1. RbInAsH (P3m1): evGW@r²SCAN calculated energy gap 1.78 eV
2. TiAuIn (F-43m), +1% biaxial strain in the (001) plane: DFT (r2SCAN) calculated energy gap 0.49 eV
3. VRuCoSi3 (R3m, rhombohedral), biaxially strained by +2% in the (0001) plane: DFT (r2SCAN) calculated energy gap 0.00 eV
4. Mg2AlGa3O8 (R-3m, rhombohedral), [11-20]–[1-100] shear strain: +1.5%: r²SCAN+D4 calculated energy gap 4.34 eV
5. NaCuHgGeSSe3 (P1, triclinic): MS2 calculated energy gap 0.27 eV
6. CdGeAs2 (I-42d), on the lattice of ZnGeAs2: HISS calculated energy gap 1.66 eV [observed: unstrained CdGeAs2 (I-42d): band gap 0.53 eV]
7. In2Ga2AlAs5 (R3m, rhombohedral): hybrid DFT (HSE06) calculated energy gap 0.72 eV
8. BeCd3Se2Te2 (Cmm2, orthorhombic): DFT (r2SCAN) calculated energy gap 1.35 eV
9. CdHgSe2 (R3m): DFT (r2SCAN) (remark: doubtful: the gap is so narrow that the bands may be crossed or inverted) calculated energy gap 0.05 eV
10. RbLiSe (P4/nmm): LDA (VWN) calculated energy gap 2.21 eV
11. VTaP2 (P-3m1, trigonal), fixed VWP2 cell: hybrid DFT (HSE06) calculated energy gap 0.00 eV
12. chalcostibite CuSbS2 (Pnma, orthorhombic), biaxially strained by -2.4% in the (001) plane: r²SCAN+D3(BJ)-ATM calculated energy gap 0.98 eV [observed: CuSbS2 (Pnma): optical gap 1.5 eV (surface oxidised to antimony oxide, optical measurements)]
13. Ti2SSeTe2 (P3m1, trigonal), biaxially strained by -3.6% in the (0001) plane: DFT-LDA calculated energy gap 0.00 eV
14. ScCu3In2O6 (P-3m1, trigonal): hybrid DFT (HSE06) calculated energy gap 1.93 eV
15. CaAg2Se2 (P-3m1): DD-r²SCANH calculated energy gap 1.79 eV
16. Ti4MoIr3 (P4/mmm, tetragonal): DFT (PBEsol) calculated energy gap 0.00 eV